First-principles data

| formula | case | method | remark | result |
|---|---|---|---|---|
| lone Sb adatom on a suspended h-BN sheet, one layer thick, with one SW defect | at the transition state for passing through | r2SCAN+rVV10 | the atom heals the defect | z (mid-plane of the sheet = 0) -0.11 Å; net atomic charge of Sb from Bader analysis 1.28 e; Sb magnetic moment (Hirshfeld) 0.44 μ_B; total spin moment of the cell 1 μ_B; nearest-neighbor Sb–N distance 1.94 Å; nearest-neighbor Sb–B distance 2.31 Å |
| one Cu atom on free-standing monolayer GaS with one S vacancy in the upper face | where it lands from below | r2SCAN+rVV10 | this method missed its lab check | z (mid-plane of the sheet = 0) -3.31 Å |
| single V atom on bicrystalline freestanding monolayer h-BN, 21.8° tilt boundary, 5-7 ring structure with B-B bonds | at the transition state for passing through | r2SCAN+rVV10 | - | z (mid-plane of the sheet = 0) 0.16 Å; net atomic charge of V from Bader analysis 1.14 e; V magnetic moment (Hirshfeld) 1.03 μ_B; total spin moment of the cell 1 μ_B; nearest-neighbor V–N distance 1.84 Å; nearest-neighbor V–B distance 1.87 Å |
| single Ta atom on suspended single-layer 1T-HfSe2 with one V_Se in the top face | where it lands from above | r2SCAN+rVV10 | this method missed its lab check | z (mid-plane of the sheet = 0) 2.09 Å |
| one Co atom on a substrate-free 1H-MoSe2 single layer with an isolated Se vacancy in the upper atomic plane of Se | where it lands from below | r2SCAN+rVV10 | this method missed its lab check | z (mid-plane of the sheet = 0) -2.70 Å |
| single Cu atom on suspended single-layer 1T-TiS2 with one V_S in the top face | at the transition state for passing through | r2SCAN+rVV10 | - | z (mid-plane of the sheet = 0) 0.56 Å; net atomic charge of Cu from Bader analysis 0.18 e; nearest-neighbor Cu–Ti distance 2.50 Å; sheet distortion energy (E_dist) 0.23 eV |
| single Na atom on suspended single-layer 1T-PtSe2 with one V_Se in the top face | at the transition state for passing through | r2SCAN+rVV10 | - | z (mid-plane of the sheet = 0) -1.85 Å; net atomic charge of Na from Bader analysis 0.83 e; Na magnetic moment (Hirshfeld) 0.01 μ_B; total spin moment of the cell 1 μ_B; nearest-neighbor Na–Se distance 2.58 Å; nearest-neighbor Na–Pt distance 3.07 Å |
| Pd adatom on free-standing 1H-WSe2 monolayer with a WSe_3 vacancy cut from the upper face, one W removed with three of its Se neighbours | where it lands from below | r2SCAN+rVV10 | this method missed its lab check | z (mid-plane of the sheet = 0) -1.45 Å |
| Mg adatom on free-standing 1H-WSe2 monolayer with a WSe_3 vacancy cut from the upper face, one W removed with three of its Se neighbours | where it lands from above | r2SCAN+rVV10 | this method missed its lab check | z (mid-plane of the sheet = 0) 0.48 Å |
| one Zr atom on a substrate-free 1H-MoS2 single layer with an isolated S vacancy in the upper atomic plane of S | where it lands from above | r2SCAN+rVV10 | this method missed its lab check | z (mid-plane of the sheet = 0) 2.03 Å |
| one Mg atom on a substrate-free 1H-MoTe2 single layer with an isolated Te vacancy in the upper atomic plane of Te | at the transition state for passing through | r2SCAN+rVV10 | - | z (mid-plane of the sheet = 0) -1.72 Å; net atomic charge of Mg from Bader analysis 1.57 e; Mg magnetic moment (Hirshfeld) 0.03 μ_B; total spin moment of the cell 0 μ_B; nearest-neighbor Mg–Te distance 2.48 Å; nearest-neighbor Mg–Mo distance 2.67 Å |
| one Y atom on free-standing monolayer 1T-PtSe2 with one Se vacancy in the upper face | where it lands from above | r2SCAN+rVV10 | this method missed its lab check | z (mid-plane of the sheet = 0) 1.44 Å |